Simulation summary

Within RPBE ΔSCF on r²SCAN+rVV10 geometries, a surface Al atom (bonded to 7 Al, and to N and O of the adsorbate; 0.3 Å above the adsorbate-free surface's top heavy atom) beside reacted NO (split into N (on Al) and O (on Al)) on Al(111) (clean surface) (surface coverage 0.91 nm⁻²) (remark: its lab check passed, but had no case like this; other products may be lower) is found to have a core-level Al 2p3/2 binding energy (from the Fermi level, calibrated to one measured line) of 73.17 eV and a core-level Al 2p3/2 binding-energy shift (relative to the substrate's own line) of 0.52 eV.